Calculated properties

At the r2SCAN level, the GaV2C(11-20) surface (R3m, #160) (5.8 Å film) (remark: doubtful: it includes the strain energy of another functional's geometry) shows a surface energy γ of 2.69 J/m2.
At the PBEsol level, the Sn3InIr2Ca2(010) surface (Cm, #8) (10.8 Å film) shows a surface energy γ of 1.22 J/m2.
According to HSE06, the (110) surface of ScV2 (I4/mmm) (11.2 Å film) (remark: doubtful: it includes the strain energy of another functional's geometry) has a surface energy γ of 2.18 J/m2.
At the PBEsol level, the Y4ZnC2Bi(11-20) surface (P-6m2, #187) (3.6 Å film) shows a surface energy γ of 1.00 J/m2.
At the HSE06 level, the Ru3V(111) surface (Pm-3m, #221) (6.5 Å film) (remark: doubtful: it includes the strain energy of another functional's geometry) shows a surface energy γ of 2.56 J/m2.
According to HSE06, the InAu3Sc4(11-20) surface (R-3m, #166) (12.0 Å film) (remark: doubtful: it includes the strain energy of another functional's geometry) has a surface energy γ of 1.16 J/m2.
At the r2SCAN+D3(BJ) level, the (110) surface of NH4At (P-43m) (6.2 Å film) shows a surface energy γ of 0.20 J/m2.
At the HSE06 level, the MoTi3Si4(010) surface (Cmc2_1, #36) (9.9 Å film) (remark: doubtful: it includes the strain energy of another functional's geometry) shows a surface energy γ of 2.51 J/m2.
At the r2SCAN+SOC level, the (110) surface of Sc2SbTe (P4/mmm) (11.6 Å film) (remark: doubtful: it includes the strain energy of another functional's geometry) shows a surface energy γ of 0.45 J/m2.
According to PBEsol, the BiZnTi(001) surface (I4/mmm, #139) (13.7 Å film) has a surface energy γ of 0.36 J/m2.
At the r2SCAN level, the Ni3Nb2Si(10-10) surface (P6_3/mmc, #194) (12.5 Å film) shows a surface energy γ of 2.61 J/m2.
According to PBEsol, the ZnMgO2(100) surface (P4/nmm, #129) (9.0 Å film) has a surface energy γ of 1.91 J/m2.
According to r2SCAN, the (010) surface of Rh4NiZn (C2/m) (3.9 Å film) has a surface energy γ of 2.43 J/m2.
According to optPBE-vdW, the (010) surface of CaNi2P4 (Fddd) (6.9 Å film) (remark: doubtful: it includes the strain energy of another functional's geometry) has a surface energy γ of 1.07 J/m2.
At the PBEsol+SOC level, the Ga2Ni3Mn(10-10) surface (P-3m1, #164) (3.5 Å film) shows a surface energy γ of 1.96 J/m2.
According to LDA, the (11-20) surface of V4GeSiN2 (P-6m2) (5.9 Å film) (remark: doubtful: it includes the strain energy of another functional's geometry) has a surface energy γ of 2.49 J/m2.
According to HSE06, the (100) surface of Ta3Mo5 (I4/mmm) (4.5 Å film) (remark: doubtful: it includes the strain energy of another functional's geometry) has a surface energy γ of 3.12 J/m2.
According to SevenNet-0 (machine-learned potential), the CoFeTa4(100) surface (I422, #97) (9.0 Å film) has a surface energy γ of 2.84 J/m2.
At the r2SCAN level, the InZnNO(100) surface (Pca2_1, #29) (11.7 Å film) shows a surface energy γ of 1.24 J/m2.
At the EAM (force field) level, the Cu2Ag7(100) surface (C2/m, #12) (13.0 Å film) shows a surface energy γ of 1.13 J/m2.
At the HSE06 level, the (10-10) surface of Ti3TaSn2 (P-3m1) (4.0 Å film) (remark: doubtful: it includes the strain energy of another functional's geometry) shows a surface energy γ of 1.89 J/m2.
According to HSE06, the BiCs2F6(10-10) surface (P-3m1, #164) (11.2 Å film) (remark: doubtful: it includes the strain energy of another functional's geometry) has a surface energy γ of 0.12 J/m2.
At the SevenNet-0 (machine-learned potential) level, the CrEuO4(100) surface (I4_1/amd, #141) (10.9 Å film) shows a surface energy γ of 0.28 J/m2.
According to HISS+SOC, the ZnAu(001) surface (P2_13, #198) (5.0 Å film) (remark: doubtful: it includes the strain energy of another functional's geometry) has a surface energy γ of 0.92 J/m2.